Computed values

hafnon (HfSiO₄), hydrogen interstitial defect adjacent to a nitrogen-on-oxygen substitution, charge +1, spin 1/2, about C1 symmetry, nucleus: O with 1 Si at 1.63 Å and 2 Hf at 2.14 to 2.30 Å, 2.5 Å from the atom with the most spin
functional: PBEsol on HSE06 geometries
remark: this charge is never the stable one
¹⁷O A_iso: -16.4 MHz
anisotropic part b of the ¹⁷O hyperfine interaction (A∥ = a_iso + 2b): -19.0 MHz
oxygen-17 quadrupole coupling constant (QCC): -1.89 MHz
local spin population from Voronoi analysis: 0.117 electrons

α-quartz SiO2 (P3221), Se on O's site, charge -1, spin 1/2, about C1 symmetry, nucleus: O with 2 Si at 1.61 to 1.62 Å, 4.97 Å from the atom with the most spin
functional: DD-PBE0 on HSE06 geometries
remark: this charge is never the stable one
¹⁷O A_iso: -11.2 MHz
anisotropic part b of the ¹⁷O hyperfine interaction (A∥ = a_iso + 2b): -1.20 MHz
oxygen-17 quadrupole coupling constant (QCC): -5.93 MHz
local spin population from Voronoi analysis: 0.016 electrons

α-Al₂O₃ (R-3c), aluminum vacancy adjacent to a chlorine-on-oxygen substitution, charge -1, spin 1/2, about C1 symmetry, nucleus: O with 4 Al at 1.85 to 2.08 Å, 2.31 Å from the atom with the most spin
functional: PBEsol on HSE06 geometries
¹⁷O A_iso: -18.4 MHz
anisotropic part b of the ¹⁷O hyperfine interaction (A∥ = a_iso + 2b): -18.5 MHz
oxygen-17 quadrupole coupling constant (QCC): 2.84 MHz
local spin population from Voronoi analysis: 0.113 electrons

monoclinic HfO₂ (P2₁/c), titanium interstitial defect, charge +1, spin 1/2, about Ci symmetry, nucleus: O with 1 Ti at 2.05 Å and 3 Hf at 2.08 to 2.19 Å, 2.05 Å from the atom with the most spin, mean of 2 alike
functional: HSE06
¹⁷O A_iso: 1.47 MHz
anisotropic part b of the ¹⁷O hyperfine interaction (A∥ = a_iso + 2b): -1.91 MHz
oxygen-17 quadrupole coupling constant (QCC): 0.60 MHz
η: 0.67
local spin population from Voronoi analysis: 0.019 electrons
atomic p spin population ρp (PAW sphere): 0.001 electrons

rutile SnO₂, iron-on-tin substitution, charge -1, spin 5/2, about D2h symmetry, nucleus: O with 3 Sn at 2.05 to 2.07 Å, 4.67 Å from the atom with the most spin, mean of 2 alike
functional: HSE06
¹⁷O A_iso: -1.32 MHz
anisotropic part b of the ¹⁷O hyperfine interaction (A∥ = a_iso + 2b): -0.25 MHz
oxygen-17 quadrupole coupling constant (QCC): 6.49 MHz
η: 0.17
local spin population from Voronoi analysis: 0.006 electrons
l = 0 projected spin population in the atom's PAW sphere: 0.001 electrons

4H-SiC (P6₃mc), oxygen interstitial defect adjacent to a boron-on-silicon substitution, 4H polytype, charge 0, spin 1/2, on the hexagonal site of Si, about C1 symmetry, nucleus: O with 1 B at 1.38 Å and 1 C at 1.44 Å, part of the defect, 2.29 Å from the atom with the most spin
functional: r2SCAN on HSE06 geometries
remark: in a test radical the isotropic part was over 25% off the all-electron value
¹⁷O A_iso: -134 MHz
anisotropic part b of the ¹⁷O hyperfine interaction (A∥ = a_iso + 2b): -9.64 MHz

monoclinic ordered Hf₀.₅Zr₀.₅O₂ (Pc), zirconium vacancy, polar orthorhombic phase, Hf and Zr in alternate (001) planes, charge -3, spin 1/2, about C1 symmetry, nucleus: O with 2 Hf at 2.16 to 2.28 Å, 2 Zr at 2.17 to 2.28 Å and 1 O at 2.20 Å, 2.2 Å from the atom with the most spin
functional: PBEsol on HSE06 geometries
remark: this charge is never the stable one
¹⁷O A_iso: -39.2 MHz
anisotropic part b of the ¹⁷O hyperfine interaction (A∥ = a_iso + 2b): -34.0 MHz
oxygen-17 quadrupole coupling constant (QCC): -3.04 MHz
local spin population from Voronoi analysis: 0.212 electrons

sinoite (Si₂N₂O), hydrogen interstitial defect adjacent to a phosphorus-on-silicon substitution, charge +1, spin 1/2, about C1 symmetry, nucleus: O with 1 P at 1.55 Å and 1 Si at 1.68 Å, 2.4 Å from the atom with the most spin
functional: DD-PBE0 on HSE06 geometries
remark: this charge is never the stable one
¹⁷O A_iso: -15.9 MHz
anisotropic part b of the ¹⁷O hyperfine interaction (A∥ = a_iso + 2b): -3.94 MHz
oxygen-17 quadrupole coupling constant (QCC): -7.77 MHz
local spin population from Voronoi analysis: 0.022 electrons